DFT results

Task: estimate the RPBE//r2SCAN+rVV10 result for the reaction O-H* + InMe2(dmp) → O-InMe(dmp)* + CH4 (first ligand exchange; dmp = 3-dimethylaminopropyl) on α-cristobalite SiO2(101) with 4.9 single silanols per nm² (1.63 nm² cell) (remark: r2SCAN+rVV10 missed its lab check on barriers).
Answer: activation energy Ea measured from the adsorbed state 0.75 eV, transition-state energy relative to the separated reactants 0.96 eV and reverse activation energy relative to the adsorbed products 1.45 eV